Computed values

InGaZnO<sub>4</sub> (amorphous, low density, 5.53 g/cm³), O atom (bonded to 3 In; 3.35 Å from the defect) at interstitial H (charge -1; as H on metal; nearest metals Zn at 1.6 Å, In at 2.0 Å, Zn at 3.2 Å, Zn at 3.3 Å and In at 3.7 Å) by r2SCAN meta-GGA (remark: not checked against measurements; a learned potential made the glass; usually not the lowest form at this charge; without the cell's charged background, about 0.2 eV higher per unit of positive charge; with the core hole its sign may differ) -> initial-state contribution to the O 1s binding energy shift from the average over O atoms in the defect-free film -0.72 eV, O 1s binding energy shift without final-state effects, relative to the same atom in the absence of the defect -0.14 eV